{"compound": "GdGeSbO6", "space_group": "P312", "method": "r2SCAN meta-GGA", "m* of holes parallel to the (001) plane [m_0]": 6.7, "effective hole mass along the crystallographic c axis [m_0]": 2.5}
{"compound": "KPrSiSe4", "space_group": "P2_1", "method": "r²SCAN+rVV10", "hole effective mass along b [m_0]": 0.29, "mh at 5° to the (100) plane normal [m_0]": 6.2, "effective hole mass along a direction tilted 5° from the c axis [m_0]": 17}